Simulation summary

RaCa2As2 [No. 164]; r2SCAN+SOC; me* 0.58 m_0
AuAgIn [I4mm], (110) surface, 6.7 Å film; HSE06 hybrid DFT (remark: doubtful); mean density of states in a window of roughly ±0.2 eV centred on EF 0.334 states/eV per atom
δ-Pd2Al3 [No. 164]; DFT-LDA; mean density of states in a window of roughly ±0.2 eV centred on EF 0.232 states/eV per atom
Ba2GaSnAs [No. 11], (010) facet, thickness t = 9.2 Å; HSE12; ionization potential 3.4 eV
Mo2C [Pnnm]; DFT (PBEsol); mean density of states in a window of roughly ±0.2 eV centred on EF 0.553 states/eV per atom
YScO2 [R-3m], (10-10) surface, 10.2 Å film; DFT (PBEsol); specific surface energy 1.2 J/m2
Nb2NiGe2 [No. 12], (100) facet, thickness t = 8.6 Å; r2SCAN+rVV10; vacuum work function 4.3 eV
In3Ga4AlAs8 [Amm2], neutral In vacancy (site 2 of 3), 32-atom cell; DFT (PBEsol); computed HOMO-LUMO gap 0.000 eV
Ge2STe [No. 26], 2D sheet, 1L; r2SCAN+rVV10; cleaving energy 0.5 J/m2
GdScGe [I4/mmm], (100) surface, 4.2 Å film; r2SCAN meta-GGA; largest local magnetic moment (spin contribution) 7.004 Bohr magnetons
LaCrCl3F3 [No. 42]; r2SCAN+rVV10 (remark: doubtful); reciprocal of the direction-averaged inverse hole effective mass 3.115 m_0
MnSnSe4 [No. 12], 2D sheet, 2 ML; optB86b-vdW; mean density of states in a window of roughly ±0.2 eV centred on EF 0.322 states/eV per atom; spin polarisation near the Fermi level 11.15 %; largest local magnetic moment (spin contribution) 2.996 Bohr magnetons
SrCuMnTe3 [No. 11], (010) facet, thickness t = 6.2 Å; r2SCAN meta-GGA; mean density of states in a window of roughly ±0.2 eV centred on EF 0.235 states/eV per atom; spin polarisation near the Fermi level 94.39 %; largest local magnetic moment (spin contribution) 4.338 Bohr magnetons
BaPdP [No. 187], neutral P-site vacancy, 24-atom simulation cell, with respect to the elemental phases; HSE06 hybrid DFT (remark: doubtful: it includes the strain energy of another functional's geometry); E_form 1.7 eV
Zr4S5SeTe2 [No. 6], Br on the S site (site 5 of 5), 1/15 substitution; r2SCAN+D3(BJ); substitution energy 0.2 eV
half-Heusler TiPtGe [F-43m]; SevenNet-0 (machine-learned potential); bulk modulus B 141 GPa